Calculated properties

r²SCAN run on Th2Cu2Pb in P4/mbm finished: B0 = 87 GPa
r²SCAN run on DyScSb in P4/nmm finished: volume = 26 Å³ per atom